compound, space group, method, remark, formation energy [eV atom⁻¹]
Co2 Ge1 Pd2 Si3, Pm, PW91, doubtful: it includes the strain energy of another functional's geometry, -0.5